Crystal  Space group  Functional  Vibrational free energy at 50 K [meV/atom]  Vibrational free energy at 100 K [meV/atom]  Vibrational free energy at 200 K [meV/atom]  Vibrational free energy at 298 K [meV/atom]  Vibrational free energy at 600 K [meV/atom]  Vibrational free energy at 1000 K [meV/atom]
MnMoN2  Pbcm  r2SCAN  70  69  62  48  -30  -190
quadruple perovskite SmCu3Fe4O12  -  r²SCAN+U  67  66  59  44  -37  -200
hexagonal YCo4B  P6/mmm  r2SCAN  45  43  30  7  -103  -307
zinc-blende GaSb  -  r²SCAN+rVV10  26  21  -2  -36  -183  -439
ScAlCO  P63mc  r2SCAN  79  78  73  62  -5  -149
tetragonal Ba3Sc2S6  I4/mmm  r²SCAN+rVV10  32  28  7  -24  -161  -401
MnRhP  P-62m  r2SCAN  38  35  20  -5  -124  -341
tetragonal Ni2W(CN)8  I4/mcm  r2SCAN  113  112  104  89  14  -135
Cd2P3I  C2/c  r2SCAN  35  30  8  -24  -163  -407
GaGeO3  P-31m  r2SCAN  73  72  65  51  -26  -183
orthorhombic C5H5Cs  Pnma  r²SCAN+rVV10  202  200  192  180  123  10
zeta-V2O5  C2/m  r2SCAN  78  77  69  54  -26  -186
hexagonal SmMgIn  P-62m  r2SCAN  24  19  -5  -41  -193  -455
GaTe  R3m  r²SCAN+rVV10  24  18  -7  -44  -199  -465
LaScSb  I4/mmm  r²SCAN+rVV10  23  17  -7  -43  -197  -462
orthorhombic ordered Ba0.5Sr1.5Si  Pmc2_1  r2SCAN  21  14  -13  -51  -214  -489
open-framework Si (Si24)  -  r2SCAN  62  61  52  37  -49  -219
monoclinic C4H8CuN2O6  P2_1/c  r²SCAN+rVV10  189  187  179  166  104  -19
BaGa2O3S  Imm2  r2SCAN  55  52  38  16  -91  -289
spinel MgCo2O4  -  r²SCAN+U  85  85  81  71  10  -125
chalcopyrite ZnGeAs2  I-42d  r2SCAN  32  28  10  -19  -152  -387
tetragonal ScV2Ga4  I4/mmm  r2SCAN  35  32  16  -10  -133  -356
K2NaAlF6  Fm-3m  r2SCAN  50  48  34  12  -94  -293
AsP  R-3m  r²SCAN+rVV10  39  36  20  -5  -126  -344